First-principles data

According to PET-OMat-S (machine-learned potential), Nb2Co3Al (P4/mmm) has an elastic stiffness c44 of 81.89 GPa, a Poisson's ratio (Voigt–Reuss–Hill average) of 0.334, a longitudinal sound velocity vl (polycrystalline) of 5.901 km/s, a transverse acoustic velocity vT in polycrystalline form of 2.949 km/s and a Debye temperature from elastic constants of 415.2 K. According to SevenNet-0 (machine-learned potential), CaCo3CuB (P6/mmm) has an elastic stiffness c44 of 52.14 GPa, a Poisson's ratio (Voigt–Reuss–Hill average) of 0.341, a longitudinal sound velocity vl (polycrystalline) of 5.665 km/s, a transverse acoustic velocity vT in polycrystalline form of 2.784 km/s and a Debye temperature from elastic constants of 397.9 K. At the MACE-MPA-0+D3(BJ) (machine-learned potential) level, Hf3PtS7Se (P3m1) shows an elastic stiffness c44 of 8.66 GPa and a Poisson's ratio (Voigt–Reuss–Hill average) of 0.254. According to DFT (r2SCAN), LiNbOsSn (F-43m) has an elastic stiffness c44 of 101.6 GPa, a Poisson's ratio (Voigt–Reuss–Hill average) of 0.303, a longitudinal sound velocity vl (polycrystalline) of 5.157 km/s, a transverse acoustic velocity vT in polycrystalline form of 2.739 km/s and a Debye temperature from elastic constants of 362.8 K. At the WC level, MgCu2SnTe4 (I-42m) shows an elastic stiffness c44 of 22.85 GPa, a Poisson's ratio (Voigt–Reuss–Hill average) of 0.348, a longitudinal sound velocity vl (polycrystalline) of 3.737 km/s, a transverse acoustic velocity vT in polycrystalline form of 1.804 km/s and a Debye temperature from elastic constants of 194.9 K. According to MACE-MPA-0 (machine-learned potential), HfAuZn4 (P6/mmm) has an elastic stiffness c44 of 16.72 GPa, a Poisson's ratio (Voigt–Reuss–Hill average) of 0.349, a longitudinal sound velocity vl (polycrystalline) of 3.656 km/s, a transverse acoustic velocity vT in polycrystalline form of 1.759 km/s and a Debye temperature from elastic constants of 232.5 K. According to MACE-MPA-0 (machine-learned potential), Nb2VCr (P4/mmm) (on the lattice of Nb2VMo) has an elastic stiffness c44 of 5.97 GPa and a Poisson's ratio (Voigt–Reuss–Hill average) of 0.417. According to MACE-MPA-0 (machine-learned potential), Ti2RuNiP2 (I-42d) has an elastic stiffness c44 of 40.01 GPa, a Poisson's ratio (Voigt–Reuss–Hill average) of 0.403, a longitudinal sound velocity vl (polycrystalline) of 6.176 km/s, a transverse acoustic velocity vT in polycrystalline form of 2.495 km/s and a Debye temperature from elastic constants of 341.9 K. According to PET-OMAD-S (machine-learned potential), PbGe13Si2 (P3m1) has an elastic stiffness c44 of 28.59 GPa, a Poisson's ratio (Voigt–Reuss–Hill average) of 0.266, a longitudinal sound velocity vl (polycrystalline) of 4.448 km/s, a transverse acoustic velocity vT in polycrystalline form of 2.513 km/s and a Debye temperature from elastic constants of 291.2 K. According to MEAM (force field), Mn2FeNi3 (P4/mmm) has an elastic stiffness c44 of 69.92 GPa, a Poisson's ratio (Voigt–Reuss–Hill average) of 0.330, a longitudinal sound velocity vl (polycrystalline) of 5.556 km/s, a transverse acoustic velocity vT in polycrystalline form of 2.797 km/s and a Debye temperature from elastic constants of 412.1 K. According to SevenNet-0 (machine-learned potential), ThNF (R-3m) has an elastic stiffness c44 of 41.01 GPa, a Poisson's ratio (Voigt–Reuss–Hill average) of 0.316, a longitudinal sound velocity vl (polycrystalline) of 4.328 km/s, a transverse acoustic velocity vT in polycrystalline form of 2.243 km/s and a Debye temperature from elastic constants of 297.8 K. At the PET-OMat-S (machine-learned potential) level, Pt5CuZn4 (P4/mmm) shows an elastic stiffness c44 of 80.60 GPa, a Poisson's ratio (Voigt–Reuss–Hill average) of 0.342, a longitudinal sound velocity vl (polycrystalline) of 4.145 km/s, a transverse acoustic velocity vT in polycrystalline form of 2.031 km/s and a Debye temperature from elastic constants of 278.9 K. According to PET-MAD-S 1.6 (machine-learned potential), LiAg2BiCl6 (R3) has an elastic stiffness c44 of 8.10 GPa, a Poisson's ratio (Voigt–Reuss–Hill average) of 0.386, a longitudinal sound velocity vl (polycrystalline) of 3.084 km/s, a transverse acoustic velocity vT in polycrystalline form of 1.331 km/s and a Debye temperature from elastic constants of 154.2 K. At the EAM (force field) level, Au7Cu (I4/mmm) shows an elastic stiffness c44 of 48.59 GPa, a Poisson's ratio (Voigt–Reuss–Hill average) of 0.408, a longitudinal sound velocity vl (polycrystalline) of 3.361 km/s, a transverse acoustic velocity vT in polycrystalline form of 1.326 km/s and a Debye temperature from elastic constants of 176.3 K. According to MACE-MPA-0 (machine-learned potential), W4GeC2As (P-6m2) has an elastic stiffness c44 of 84.47 GPa, a Poisson's ratio (Voigt–Reuss–Hill average) of 0.329, a longitudinal sound velocity vl (polycrystalline) of 4.862 km/s, a transverse acoustic velocity vT in polycrystalline form of 2.455 km/s and a Debye temperature from elastic constants of 348.2 K. According to PET-OMat-S (machine-learned potential), Sr2RuPt3Si4 (P-4m2) has an elastic stiffness c44 of 60.81 GPa, a Poisson's ratio (Voigt–Reuss–Hill average) of 0.302, a longitudinal sound velocity vl (polycrystalline) of 4.576 km/s, a transverse acoustic velocity vT in polycrystalline form of 2.437 km/s and a Debye temperature from elastic constants of 307.5 K.